Calculated properties

Calculations on CuGe2SiSbTe in P3m1 with r2SCAN+rVV10 yield a mass density of 5.43 g/cm³, an energy relative to competing phases of 78 meV atom⁻¹, an E_coh of 3.71 eV/atom and a density of states at the Fermi level of 0.15 per eV per atom.
With DFT (r2SCAN), we obtain for MgSnP2 in Pna21 a mass density of 3.40 g/cm³, an energy relative to competing phases of -7 meV atom⁻¹ and an E_coh of 3.35 eV/atom.